Computed values

r2SCAN meta-GGA predicts that the (10-13) surface plane of La2NS (P63/mmc) has a specific surface energy of 0.86 J m⁻². r²SCAN+rVV10 predicts that the (213) surface plane of O4Rb2SiZn (I-4) has a specific surface energy of 0.87 J m⁻². r²SCAN+rVV10 gives the (-111) surface plane of S13Sc2Zr5 (P-1) a specific surface energy of 0.53 J m⁻². r2SCAN meta-GGA gives the (110) surface plane of H10MgRb2Si2Zn2 (C2/m) (remark: perhaps lowered by a distortion) a specific surface energy of 0.36 J m⁻². r2SCAN meta-GGA gives the (01-12) surface of HoAl3 (R-3m) a specific surface energy of 1.31 J m⁻². r2SCAN meta-GGA predicts that the (701) surface plane of Cu5Sb4Te5 (Imm2) has a specific surface energy of 0.31 J m⁻². r2SCAN meta-GGA predicts that the (20-1) surface plane of CuO32Sr15 (C2/m) has a specific surface energy of 0.36 J m⁻². r2SCAN meta-GGA predicts that the (113) surface of Ba12H5F19 (P-42m) has a specific surface energy of 0.33 J m⁻².